Simulation summary

According to HSE, the point defect v(Cs) (q = 0) in tetragonal Cs2TeCl4Br2 (space group #139) (periodic cell with 36 atoms) has a calculated HOMO-LUMO gap of 0.000 eV and a maximum spin magnetic moment on a single atom of 0.053 μ_B. At the r²SCAN level, the (1 1 0) surface plane of tetragonal Mo3Nb5 (space group #123) (d_slab = 9.1 Å) shows a γ_surf of 2.56 J m⁻². At the PBEsol+D3(BJ) level, the (0 1 0) surface plane of orthorhombic ordered Hg0.8Zn0.2Se0.8Te0.2 (space group #44) (d_slab = 8.7 Å) shows an ionisation energy of 5.19 eV. According to MEAM (force field), tetragonal PtCo (space group #129) has a polycrystalline shear modulus in the Voigt-Reuss-Hill approximation of 77.11 GPa, an E_Hill of 208.2 GPa, a C11 of 369.2 GPa, a C12 of 178.8 GPa, a C13 of 180.4 GPa and a C33 of 285.2 GPa. When PtCo (phase not stated) is measured, the Young's modulus is 196.13 GPa (tempered after quenching, partly ordered).